HSE06 predicts that Be substituting for Au in Au3Cu in Pm-3m (1 in 24) has a DOS within ~0.4 eV of E_F of 0.253 states/eV per atom.